First-principles data

Calculations on a Si vacancy with added H near the interface of SiO2 on the polar faces of 4H-SiC (at a depth of 0.7 Å in 4H-SiC, measured from interface 1 between its Si face (0001) and SiO2) with HISS (remark: one site in one model; a metastable level in HSE06; includes a wider rearrangement of the stack; a broken-symmetry spin state; the same calculation in HSE06 missed its lab check) yield a transition level above valence band of 4H-SiC (+1/0) of 0.92 eV.